optB88-vdW run on LuClBr2 (No. 12) finished: volume = 30.3 Å³ per atom
PET-MAD-S 1.6 (machine-learned potential) run on Cd4HgS4Se (Imm2) finished: volume = 26.2 Å³ per atom
MACE-MPA-0 (machine-learned potential) run on TiW2Mn (No. 129) finished: volume = 14.9 Å³ per atom
rVV10 run on RhTeBr (No. 11) finished: volume = 25.1 Å³ per atom